With transition-state theory on r2SCAN+rVV10, we obtain for the reaction Si2H6(g) → SiH3* + SiH3* (dissociative adsorption; SiH3 goes to the Si atom and SiH3 to the Ge atom) at the two atoms of one dimer (bare Si and bare Ge) on H/Si(001)-(2×1), H-covered everywhere but the reaction site (2.36 nm² slab cell) (remark: this method missed its lab check on barriers) a lg(r/s⁻¹) per free surface site, gas → TS, 1 Torr, 400 °C of -0.3, a lg(r/s⁻¹) per free surface site, gas → TS, 1 Torr, 600 °C of 0.2, a lg(r/s⁻¹) per free surface site, gas → TS, 1 Torr, 800 °C of 0.5, a lg(r/s⁻¹) per free surface site, gas → TS, 1 Torr, 1000 °C of 0.7, a log10 k_ads→TS (k in s⁻¹) at 400 °C of 6.9 and a log10 k_ads→TS (k in s⁻¹) at 600 °C of 8.1.

Calculations on the reaction GeH4(g) → GeH3* + H* (dissociative adsorption; GeH3 goes to the Ga atom and H to the Si atom) at the two atoms of one dimer (bare Si and bare Ga) on clean Si(001)-2×1 (2.36 nm² cell) with transition-state theory on r2SCAN+rVV10 (remark: this method missed its lab check on barriers) yield a lg(r/s⁻¹) per free surface site, gas → TS, 1 Torr, 400 °C of 2.7, a lg(r/s⁻¹) per free surface site, gas → TS, 1 Torr, 600 °C of 3.0, a lg(r/s⁻¹) per free surface site, gas → TS, 1 Torr, 800 °C of 3.3, a lg(r/s⁻¹) per free surface site, gas → TS, 1 Torr, 1000 °C of 3.5, a log10 k_ads→TS (k in s⁻¹) at 400 °C of 9.4 and a log10 k_ads→TS (k in s⁻¹) at 600 °C of 10.2.

Calculations on the reaction O-Hf(C5H5)(NMe2)2* + H2O → O-Hf(C5H5)(NMe2)(OH)* + HNMe2 (co-reactant's ligand exchange; following O-H* + HfCp(NMe2)3 → O-Hf(C5H5)(NMe2)2* + HNMe2; the grafted Hf is bonded to two O of the surface) on hydroxylated monoclinic ZrO2(-111) with 4.5 bridging OH/nm² (1.33 nm² slab cell) with transition-state theory on ωB97M-V//r2SCAN+rVV10 (remark: r2SCAN+rVV10 missed its lab check on barriers; a higher saddle may lie on the way; the barrier may be largely the molecule's release from another site) yield a lg(r/s⁻¹) per free surface site, gas → TS, 1 Torr, 300 °C of 4.1, a lg(r/s⁻¹) per free surface site, gas → TS, 1 Torr, 400 °C of 3.7, a log10 k_ads→TS (k in s⁻¹) at 100 °C of 2.1, a log10 k_ads→TS (k in s⁻¹) at 200 °C of 4.3, a log10 k_ads→TS (k in s⁻¹) at 300 °C of 5.8 and a log10 k_ads→TS (k in s⁻¹) at 400 °C of 6.8.

With transition-state theory on RPBE//r2SCAN+rVV10, we obtain for the reaction C2H4(g) → C2H4* (addition to dangling bonds; one C atom bonds to each site) at two neighbouring top atoms (bare C and bare C) on 4H-SiC(000-1), otherwise H-terminated (0.98 nm² slab cell) (remark: r2SCAN+rVV10 missed its lab check on barriers; a spin crossing wasn't calculated; its electronic state is in doubt) a lg(r/s⁻¹) per free surface site, gas → TS, 1 Torr, 1100 °C of 0.9, a lg(r/s⁻¹) per free surface site, gas → TS, 1 Torr, 1350 °C of 1.2 and a lg(r/s⁻¹) per free surface site, gas → TS, 1 Torr, 1600 °C of 1.5.

Calculations on the reaction O-SiH3* + H2O → O-SiH2(OH)* + H2 (co-reactant's ligand exchange; following O-H* + SiH3(NiPr2) → O-SiH3* + HNiPr2; the grafted Si is bonded to one O of the surface) on OH-terminated α-cristobalite SiO2(101), 4.9 single SiOH/nm² (1.63 nm² slab cell) with transition-state theory on RPBE//r2SCAN+rVV10 (remark: r2SCAN+rVV10 missed its lab check on barriers) yield a lg(r/s⁻¹) per free surface site, gas → TS, 1 Torr, 100 °C of -14.6, a lg(r/s⁻¹) per free surface site, gas → TS, 1 Torr, 200 °C of -11.6, a lg(r/s⁻¹) per free surface site, gas → TS, 1 Torr, 300 °C of -9.7, a lg(r/s⁻¹) per free surface site, gas → TS, 1 Torr, 400 °C of -8.3, a log10 k_ads→TS (k in s⁻¹) at 100 °C of -7.9 and a log10 k_ads→TS (k in s⁻¹) at 200 °C of -4.0.

Calculations on the reaction Si2H6(g) + H* → SiH3* + SiH4(g) (exchange with a surface group; the molecule's Si atom gives one of its own H atoms to the leaving group, and takes the surface's) at a surface Si atom at a step's edge on Si(001)-(2×1)-H surface with SB steps (unrebonded) (4.73 nm² slab cell) with transition-state theory on ωB97M-V//r2SCAN+rVV10 (remark: not checked against measurements) yield a lg(r/s⁻¹) per free surface site, gas → TS, 1 Torr, 400 °C of -8.1, a lg(r/s⁻¹) per free surface site, gas → TS, 1 Torr, 600 °C of -5.6, a lg(r/s⁻¹) per free surface site, gas → TS, 1 Torr, 800 °C of -4.0, a lg(r/s⁻¹) per free surface site, gas → TS, 1 Torr, 1000 °C of -2.9, a log10 k_ads→TS (k in s⁻¹) at 400 °C of -0.8 and a log10 k_ads→TS (k in s⁻¹) at 600 °C of 2.2.

Calculations on the reaction InCH3(g) + NH2* → NH(InH(CH3))* (insertion in a surface bond) at a surface Ga atom on H-terminated GaN(0001) apart from the reaction site (three-quarters of the surface atoms H-terminated, an adjacent Ga among them, A = 1.05 nm² per cell) with transition-state theory on ωB97M-V//r2SCAN+rVV10 (remark: not checked against measurements; the surface rearranged as it relaxed) yield a lg(r/s⁻¹) per free surface site, gas → TS, 1 Torr, 1100 °C of 0.3, a log10 k_ads→TS (k in s⁻¹) at 700 °C of -3.1, a log10 k_ads→TS (k in s⁻¹) at 900 °C of -0.3 and a log10 k_ads→TS (k in s⁻¹) at 1100 °C of 1.7.

With transition-state theory on rev-vdW-DF2//r2SCAN+rVV10, we obtain for the reaction PH3(g) → PH2* + H* (dissociative adsorption) at the two atoms of one dimer (bare Si and bare Si) on clean Si(001)-(2×1) surface with a nearby Sb atom in the nearest equivalent top site without a bond to the reaction site (2.36 nm² slab cell) (remark: r2SCAN+rVV10 missed its lab check on barriers) a lg(r/s⁻¹) per free surface site, gas → TS, 1 Torr, 600 °C of 4.5, a lg(r/s⁻¹) per free surface site, gas → TS, 1 Torr, 800 °C of 4.1 and a lg(r/s⁻¹) per free surface site, gas → TS, 1 Torr, 1000 °C of 3.9.